Computed values

Formula & Space group & System & Theory & Cutoff frequency for 50% of the phonon heat transport [cm^-1] & Cutoff frequency for 90% of the phonon heat transport [cm^-1] \\
\hline
MgRu2O6 & P42/mnm & at 600 K & r2SCAN & 86 & 244 \\